{"formula": "solid Mg(C14H29N2Si)2 (C14H29N2Si has SMILES C[Si](C)(CN1CCCCC1)[N-]C1CCCCC1)", "case": "crystal of discrete molecules packed in P2/c, 4 f.u. in the primitive cell", "xc": "r2SCAN-D4//rev-vdW-DF2", "remark": "the same calculation in rev-vdW-DF2 missed its lab check on differences between like compounds", "static sublimation energy (no vibrations) [kJ/mol]": 151.5, "sublimation enthalpy at 298 K (estimated as the static energy minus 2RT) [kJ/mol]": 146.6, "D4 dispersion part of the static sublimation energy [kJ/mol]": 111.7}
{"formula": "aqueous-phase scission of the silicon–oxygen bond in Si(OH)2F-OSiH3 (a molecular model for SiO2) by the F⁻ ion", "case": "extra explicit waters: 4, etchant: 1 M, mechanism: associative", "xc": "ωB97M-V/SMD//B3LYP-D4", "remark": "this method missed its lab check", "Gibbs energy of the reactant complex relative to the separated reactants (25 °C) [kJ/mol]": 0.4, "Gibbs energy of the first transition state relative to the separated reactants (Si-F forms, 25 °C) [kJ/mol]": 14.7, "Gibbs energy of the intermediate relative to the separated reactants (adduct, 25 °C) [kJ/mol]": -3.7, "Gibbs energy of the second transition state relative to the separated reactants (Si-O breaks, 25 °C) [kJ/mol]": 58.3, "Gibbs energy of the product complex relative to the separated reactants (25 °C) [kJ/mol]": 22.7}
{"formula": "O2 interstitial in amorphous In-Ga oxide with a cation ratio of In:Ga = 1:5", "case": "at a void-edge site hosting molecular O2 (S = 1) at q = 0, neither O coordinated to a metal, EF = EC, O2 gas reference", "xc": "HISS", "remark": "a learned potential made the glass; not checked against measurements, and a related check on crystals missed; without dispersion; one site in one model", "formation energy (charge 0) [eV]": 1.15, "formation energy (charge -1) [eV]": -0.67, "formation energy (charge -2) [eV]": -1.72}
{"formula": "intermediate species in the vapor-phase ligand exchange of IrCl(CO)3 with SiH(CH3)3 producing IrH(CO)3 and SiCl(CH3)3", "case": "S = 0, its only reacting bonds being the original Ir–Cl and the newly formed Ir–H", "xc": "ωB97X-D3(BJ)", "Si-Cl distance (bond that the reaction forms) [Å]": 3.22, "Si-Cl Mayer bond order (bond that the reaction forms)": 0.08}
{"formula": "gaseous V(O)H2", "case": "name: dihydridooxovanadium", "xc": "binary-encounter-Bethe (BEB) theory on G0W0 levels//ωB97X-D3(BJ)", "remark": "not checked against measurements", "total electron-impact ionization cross section at 70 eV [Å²]": 6.31, "total electron-impact ionization cross section at 100 eV [Å²]": 6.31, "total electron-impact ionization cross section at 200 eV [Å²]": 5.30, "total electron-impact ionization cross section at 500 eV [Å²]": 3.29, "total electron-impact ionization cross section at 1000 eV [Å²]": 2.04}
{"formula": "amorphous In-Ga-Zn-O (In:Ga:Zn = 1:4:1)", "case": "O atom (bonded to 1 Ga and 2 Zn at 1.82 to 2.01 Å), non-defective cell, melt-quench realization 3", "xc": "LAK on r2SCAN geometries", "remark": "such values missed their lab check; a learned potential made the glass", "quadrupole coupling C_Q of ¹⁷O [MHz]": -3.14}
{"formula": "monoclinic hafnia", "sg": "P21/c", "case": "Zr–Cu defect pair (Zr_Hf–Cu_i), charge 0, spin 1/2, about C1 symmetry, nucleus: O with 1 Cu at 1.95 Å and 3 Hf at 2.11 to 2.17 Å, 4.03 Å from the atom with the most spin", "xc": "PBEsol on HSE06 geometries", "remark": "this charge is never the stable one", "isotropic ¹⁷O hyperfine coupling a [MHz]": -22.1, "axial ¹⁷O hyperfine coupling b (A∥ = a + 2b) [MHz]": -9.59, "quadrupole coupling eQVzz/h of ¹⁷O [MHz]": -2.29, "net spin on the atom (in its Voronoi cell) [electrons]": 0.061}
{"formula": "zinc-blende GaP", "sg": "F-43m", "case": "interstitial Pt", "xc": "r2SCAN with HSE06 band edges", "remark": "a lower state may be missing; such peaks were too low in GaN", "emission peak if radiative (electron capture at charge +1) [eV]": 1.59}
{"formula": "SiI3N(C(CH3)(NCH(CH3)2))(CH(CH3)2) adsorbed on Ni/Si-terminated NiSi(010) (axes b < a < c)", "xc": "RPBE//rev-vdW-DF2", "remark": "the same calculation in rev-vdW-DF2 missed its lab check; the surface itself rearranges; a lower, chelated state may have been missed; may include a sideways shift of the top layer, which this method favours", "formation energy (against CH4(g), NH3(g), SiH4(g), HI(g) and H2(g)) [eV]": 6.90}
{"formula": "cubic W (tungsten)", "sg": "Im-3m", "case": "unsupported 1.12-nm-thick nanosheet with (110) faces, made, 5 atomic layers thick, top surface covered by an ordered fluorine overlayer at 7 atoms nm⁻², T = 300 K, current ∥ [001]", "xc": "RPBE on rescaled r2SCAN geometries", "remark": "not checked against measurements", "ballistic conductance per width [G₀/nm]": 13.6, "ballistic conductance per cross-sectional area [×10¹⁵ S/m²]": 0.931, "ratio to the bulk's ballistic conductance per area": 1.03, "ratio to the bulk's conductivity (at the same constant relaxation time)": 0.786, "ratio to the clean film's ballistic conductance (along the same crystal direction)": 0.775}
{"formula": "sp²-hybridized amorphous BN", "case": "reaction B-N + H2S → B-SH + H-N of one molecule with one B-N bond, attack on B bonded to 3 N, cleaving one typical 1.51 Å bond to N that links 3 B, at 102° and 125° to that bond", "xc": "r2SCAN+rVV10", "remark": "the glass is a bond-switching model; the highest of 3 saddles; rough, as the saddle's unstable mode wasn't resolved; a higher saddle may lie on the way", "zero-point correction to the transition-state energy (relative to the free gas and the empty glass) [eV]": 0.14}
{"formula": "amorphous HfO2 on monolayer MoS2", "case": "O atom (bonded to 4 Hf at 2.06 to 2.44 Å; 4.2 Å from the defect's centre; 4.0 Å into the amorphous HfO2 from the other interface) at an O vacancy (charge +2; 6.1 Å into the amorphous HfO2 from the interface) in a stack", "xc": "r2SCAN ΔSCF on HSE06+D3(BJ) geometries", "remark": "atoms' shifts narrowly missed their lab check; one small model of the interface; includes a wider rearrangement of the stack", "core-level O 1s binding-energy shift (relative to the mean line inside the amorphous HfO2 without the defect) [eV]": 0.63}
{"formula": "RuCp2 adsorbed on Al-terminated RuAl(100) precovered with 3.1 CH3CH(CH2)CH3 per nm²", "case": "1.61 nm² cell", "xc": "rev-vdW-DF2", "net Bader charge on the adsorbate [e]": -0.05, "work function change on adsorption [eV]": -0.24, "highest harmonic wavenumber of the adsorbate [cm-1]": 3159}
{"formula": "amorphous Al2O3 on (-201) β-Ga2O3", "case": "Ga atom (bonded to 4 O at 1.82 to 1.89 Å; 3.3 Å from the defect's centre; 0.5 Å into the amorphous Al2O3 from the interface) at an O vacancy with added 2 H (charge +4; 2.5 Å into the β-Ga2O3 from the interface) in a stack", "xc": "r2SCAN ΔSCF on HSE06 geometries", "remark": "atoms' shifts narrowly missed their lab check; one small model of the interface; the glass has partly ordered; includes a wider rearrangement of the stack; atoms move off their sites; the passivant doesn't stay bonded at the defect; includes this model's interface dipole", "core-level Ga 2p binding-energy shift (relative to the mean line inside the β-Ga2O3 without the defect) [eV]": 1.38}
{"formula": "extra Ir atom in amorphous SiO2 with one OH group per six Si", "case": "charge state 0, averaged over cells", "xc": "PBEsol on r2SCAN geometries", "remark": "not checked against measurements; the glass is a bond-switching model; a lower path may be missing", "barrier to migrate 10 Å from its lowest site [eV]": 2.59}
{"formula": "CH3OH(ads) → CH2OH(ads) + H(ads) on Mo(110) at a Cl precoverage of 8.9 nm⁻²", "case": "A = 1.12 nm²", "xc": "harmonic transition-state theory on RPBE//rev-vdW-DF2", "remark": "the layer rearranges into a higher form than its reference, and a lower one may exist", "log10 of the backward rate constant in s⁻¹ (300 °C, per site at unit coverages)": 11.9, "log10 of the reaction probability per collision from the gas (300 °C, if the layer doesn't block it)": -24.7}
{"formula": "ordered Hf0.5Zr0.5O2", "sg": "Pc", "case": "S replacing O (S_O), at an O site coordinated by 2 Hf and 1 Zr (mean distance 2.11 Å), magnetic moment 1 μB in charge state +3 and 0 μB in charge state +2, metastable configuration in charge state +3", "xc": "HSE06 hybrid DFT", "remark": "one charge is never the lowest (negative U)", "mass-weighted displacement ΔQ between the charge states (+3/+2) [amu^½ Å]": 3.10, "largest displacement of an atom between the charge states (+3/+2) [Å]": 0.28}
{"formula": "the aqueous cleavage of the Ge-O bond of Ge(OH)3-OH by OH⁻", "case": "3 further explicit waters, etchant at 1 mol/L, associative path", "xc": "ωB97M-V/C-PCM//B3LYP-D4", "remark": "this method missed its lab check", "Gibbs energy of the reactant complex relative to the separated reactants (25 °C) [kJ/mol]": -12.1, "Gibbs energy of the first transition state relative to the separated reactants (Ge-O forms and H transfer, 25 °C) [kJ/mol]": 12.6, "Gibbs energy of the intermediate relative to the separated reactants (adduct, 25 °C) [kJ/mol]": -22.1, "Gibbs energy of the second transition state relative to the separated reactants (Ge-O breaks and 2 H transfers, 25 °C) [kJ/mol]": 15.3, "Gibbs energy of the product complex relative to the separated reactants (25 °C) [kJ/mol]": -11.8}
{"formula": "amorphous In-Ga-Zn oxide (In:Ga:Zn = 3:1:1)", "case": "O atom (bonded to 4 In; to 3 In without the defect; 2.70 Å from the defect) at interstitial H (charge -1; as H on metal; nearest metals In at 1.8 Å, In at 2.2 Å, In at 2.8 Å, Ga at 3.6 Å and In at 3.6 Å)", "xc": "LAK on r2SCAN geometries", "remark": "such values missed their lab check; a learned potential made the glass; the structure isn't a minimum in HSE06; usually not the lowest form at this charge; includes a lasting rearrangement of the glass", "quadrupole coupling C_Q of ¹⁷O [MHz]": 5.67}
{"formula": "bare Ge(100), with buckled dimers (p(2×2))", "case": "O atom (bonded to 2 Ge of the surface) of adsorbed atomic O, coverage 0.78 per nm²", "xc": "HSE06 ΔSCF on r2SCAN+rVV10 geometries", "remark": "not checked against measurements; a bond of the surface opens", "core-level O 1s binding-energy shift (relative to O bonded to 2 H in gaseous H2O) [eV]": -5.24}
{"formula": "pristine In0.5Ga0.5As (110) facet", "case": "surface In atom (bonded to 3 As, and to N of the adsorbate; 0.4 Å below the adsorbate-free surface's top heavy atom) beside intact adsorbed SiMe3(NMe2), adsorbed at a surface density of 0.69 × 10¹⁴ per cm²", "xc": "PBEsol ΔSCF on r2SCAN+rVV10 geometries", "remark": "its lab check passed, but had no case like this; the alloy is an ordered stand-in; its calibration, in a metal, may not carry over", "core-level In 3d5/2 binding energy (from the vacuum level of the adsorbate-free surface, calibrated to one measured line) [eV]": 449.01}
{"formula": "AlN (aluminum nitride)", "case": "Si–vacancy defect pair (Si_Al–Va_Al), charge +1, spin 3/2, about C1 symmetry, nucleus: Si with 4 N at 1.70 to 1.79 Å, part of the defect, 5.02 Å from the atom with the most spin", "xc": "HSE06 hybrid DFT", "remark": "the ground state is unsure; the isotropic part lacks core polarization", "isotropic ²⁹Si hyperfine coupling a [MHz]": 2.53, "axial ²⁹Si hyperfine coupling b (A∥ = a + 2b) [MHz]": -0.16}
{"formula": "α-cristobalite SiO2(101) with 4.9 single silanols per nm² after addition of 1.2 HF per nm²", "case": "recoil ejection of H2O from the surface, H2O with no covalent bonds to the surface and its H 0.12 Å below the highest atom, kicked as a whole along the outward normal with 0.8522 eV, 1.63 nm² cell, 0 K, single trajectory", "xc": "r2SCAN molecular dynamics", "remark": "may be off, as the trajectory didn't conserve energy well", "force pulling the H2O back (at 17.8 fs) [eV/Å]": 0.39, "force pulling the H2O back (at 37.3 fs) [eV/Å]": 0.38, "force pulling the H2O back (at 59.8 fs) [eV/Å]": 0.31, "force pulling the H2O back (at 88.3 fs) [eV/Å]": 0.14}
{"formula": "reaction Al(CH3CH(CH2)CH3)I2* → AlI2* + CH3CH(CH2)CH3* on Al/Cu-terminated η2-CuAl(001) (axes b < c < a)", "xc": "rev-vdW-DF2", "remark": "this method missed its lab check", "activation barrier from the adsorbed reactant [eV]": 0.60, "energy of the transition state relative to the gas-phase reactant [eV]": -1.88}
{"formula": "(OH + H)/Si(100)-(2×1) with one pair on every dimer and all pairs oriented alike along the row", "case": "band of the N-C stretch of CH2 bonded to C and N (mixed with the N-C stretch of CH3 bonded to N; the higher in wavenumber of 2 such; 2 modes per cell) at the reacting site after the step O-H* + Hf(NEtMe)4 → O-Hf(NEtMe)3* + HNEtMe, simulation cell of 1.2 nm²", "xc": "rev-vdW-DF2", "remark": "not checked against measurements; the product may have lower forms", "infrared intensity (per cell, field normal to the surface) [km/mol]": 31}
{"formula": "hexagonal Ti2AlN", "sg": "P63/mmc", "case": "Sc replacing Al (Sc_Al)", "xc": "r2SCAN meta-GGA", "remark": "not checked against measurements", "solution energy (against bulk Sc and bulk Al) [eV]": 1.14}
{"formula": "amorphous InGaZnO4 cooled from the melt at 270 K/ps", "case": "O atom (bonded to 3 In and 1 Ga; 2.91 Å from the defect) at an O vacancy with one H 4.0 Å away (charge -1; as H on metal; the missing O was bonded to 2 In and 1 Ga; the metals nearest to the vacant site are Zn at 1.7 Å, In at 2.0 Å, In at 2.5 Å, Zn at 3.0 Å and Ga at 3.5 Å)", "xc": "r2SCAN meta-GGA", "remark": "not checked against measurements; a learned potential made the glass; it may ionize in a larger cell; metals trap two of the electrons, and in HSE06 such forms are almost never as stable as charge +1; without the cell's charged background, about 0.2 eV higher per unit of positive charge; with the core hole its sign may differ", "initial-state O 1s binding-energy shift (relative to its element's mean in the defect-free film) [eV]": 0.36, "initial-state O 1s binding-energy shift (relative to the same atom without the defect) [eV]": -0.26}
{"formula": "monoclinic zirconium dioxide", "case": "C–Cl defect pair (C_O–Cl_O), charge 0, spin 1/2, on the O site with 4 Zr at a mean 2.21 Å and the O site with 3 Zr at a mean 2.09 Å, about C1 symmetry, nucleus: Zr with 6 O at 2.09 to 2.23 Å, 1 C at 2.27 Å and 1 Cl at 3.24 Å, 2.27 Å from the atom with the most spin", "xc": "DD-PBE0 on HSE06 geometries", "remark": "this charge is never the stable one; the isotropic part lacks core polarization", "axial ⁹¹Zr hyperfine coupling b (A∥ = a + 2b) [MHz]": -1.28}
{"formula": "Si(110)–SiO2 interface", "case": "Si atom (bonded to 1 O at 1.66 Å and 3 Si at 2.35 to 2.39 Å; 5.2 Å from the defect's centre; 1.0 Å into the Si from the interface) at interstitial H (charge -1; 1.3 Å into the amorphous SiO2 from the interface) in a stack", "xc": "r2SCAN ΔSCF on HSE06 geometries", "remark": "atoms' shifts narrowly missed their lab check; one small model of the interface; the frozen core made Si's shifts 12% too large in test molecules", "core-level Si 2p binding-energy shift (relative to the mean line inside the Si without the defect) [eV]": 0.60}
{"formula": "cubic boron arsenide", "case": "Rh replacing B (Rh_B)", "xc": "DD-RSH-CAM", "remark": "a charge may not be stable", "highest stable charge [e]": 2}
{"formula": "4H-silicon carbide", "case": "B replacing Si complexed with vanadium replacing Si, minimum-energy configuration at every charge state", "xc": "HSE06 hybrid DFT", "remark": "not checked against measurements", "lowest principal value of the elastic dipole (positive if it expands the crystal) (charge -1, Fermi level at the valence band top) [eV]": -5.6, "middle principal value of the elastic dipole (positive if it expands the crystal) (charge -1, Fermi level at the valence band top) [eV]": -4.1, "highest principal value of the elastic dipole (positive if it expands the crystal) (charge -1, Fermi level at the valence band top) [eV]": -2.3}
{"formula": "interstitial H near the interface of HfO2 on Ga-terminated GaAs(001)", "case": "2.5 Å into the GaAs from interface 2, the lower cation-terminated (001) face of GaAs against HfO2, bonded to 1 As at charge +1, bonded to 1 Ga at charge -1", "xc": "HSE06 hybrid DFT", "remark": "one site in one model; a metastable level; this method missed its lab check", "transition level above valence band of GaAs (+1/0) [eV]": 1.21, "transition level below conduction band of GaAs (+1/0) [eV]": 0.04, "transition level above valence band of amorphous HfO2 (+1/0) [eV]": 3.42, "transition level below conduction band of amorphous HfO2 (+1/0) [eV]": 2.13}